Calculated properties

| formula | space group | case | theory | remark | mean outward displacement of first-shell atoms from the defect site [angstrom] | largest displacement magnitude among host-lattice atoms [angstrom] |
|---|---|---|---|---|---|---|
| CrCo7 | Fm-3m | neutral Co vacancy (next to 10 Co and 2 Cr), 32-atom cell | PBEsol | doubtful | -0.037 | 0.075 |
| La2Ni3AgSi4 | P-4m2 | neutral Ag-on-Si antisite (site 1 of 3), 30-atom cell | r2SCAN | - | 0.192 | 0.201 |
| rhombohedral YZr2Cu9 | R-3m, no. 166 | neutral Zr_Cu (site 1 of 3), 36 atoms/cell | r2SCAN | - | 0.109 | 0.199 |
| Sc2PdAg | P4/mmm | neutral Sc-on-Ag antisite, 32-atom cell | r2SCAN | - | 0.086 | 0.178 |
| tetragonal Cs2BrClF2 | I4mm, no. 107 | neutral V_Cs (site 1 of 2), 30 atoms/cell | r2SCAN | - | 0.215 | 0.269 |
| orthorhombic SrMg5Zn2 | Immm, no. 71 | neutral V_Mg (10-fold site), 24 atoms/cell | r2SCAN | - | -0.039 | 0.069 |
| trigonal Zr8Ga4CN3 | P-3m1, no. 164 | neutral V_Ga (site 2 of 2), 48 atoms/cell | r2SCAN | - | -0.020 | 0.098 |
| Zr2CS MAX phase | - | neutral V_Zr, 32 atoms/cell | r2SCAN | - | 0.124 | 0.124 |
| tetragonal NiCo2Te4 | I4_1/amd, no. 141 | neutral Ni_Co, 28 atoms/cell | r2SCAN | - | 0.028 | 0.036 |
| rhombohedral Mg3Zn4S2Se5 | R3m, no. 160 | neutral V_Zn (site 1 of 4), 42 atoms/cell | r2SCAN | - | -0.060 | 0.083 |
| Hf4VC5 | I4/mmm | neutral V-on-Hf antisite (site 1 of 2), 50-atom cell | r2SCAN | - | -0.064 | 0.235 |
| rhombohedral CdZn2S3 | R3m, no. 160 | neutral V_S (next to 1 Cd and 3 Zn), 24 atoms/cell | r2SCAN | - | -0.159 | 0.928 |
| orthorhombic Ru2Co3NiAl6 | Pmmm, no. 47 | neutral Al_Co (site 1 of 2), 24 atoms/cell | r2SCAN | - | 0.127 | 0.138 |
| trigonal LaPtSn | P31m, no. 157 | neutral V_Pt (next to 3 La and 6 Sn), 27 atoms/cell | r2SCAN | - | -0.041 | 0.155 |
| Hf5IrGa2 | Fmmm | neutral Ir vacancy, 32-atom cell | r2SCAN | - | 0.135 | 0.229 |
| tetragonal La2Nb2O5S2 | I4/mmm, no. 139 | neutral V_S, 33 atoms/cell | r2SCAN | - | -0.012 | 0.214 |
| rhombohedral LiScTi2O6 | R3, no. 146 | neutral V_Li, 40 atoms/cell | r2SCAN | - | 0.094 | 0.122 |
| tetragonal ordered Mg3In0.75Ga0.25 | P4/mmm, no. 123 | neutral In_Mg (site 5 of 5), 32 atoms/cell | r2SCAN | - | 0.020 | 0.078 |
| tetragonal Ag2HgI4 | I-4, no. 82 | neutral V_Hg, 35 atoms/cell | r2SCAN | - | -0.231 | 0.234 |
| hexagonal BaRh6Ge4 | P-6m2, no. 187 | neutral V_Ge (9-fold site), 33 atoms/cell | r2SCAN | - | -0.106 | 0.194 |
| triclinic Ti2Pd5 | P-1, no. 2 | neutral V_Pd (next to 8 Pd and 4 Ti), 28 atoms/cell | r2SCAN | - | -0.041 | 0.151 |
| NbW3S3Se5 | P3m1 | neutral Nb-on-W antisite (site 3 of 3), 36-atom cell | r2SCAN+rVV10 | - | 0.036 | 0.043 |
| orthorhombic VW4Si10 | Fmmm, no. 69 | neutral Vac_Si (next to 5 Si, 1 V and 4 W), 45 atoms/cell | r2SCAN | - | -0.013 | 0.146 |
| famatinite-type In0.25Ga0.75P | I-42m, no. 121 | neutral V_In, 32 atoms/cell | r2SCAN | - | -0.012 | 0.087 |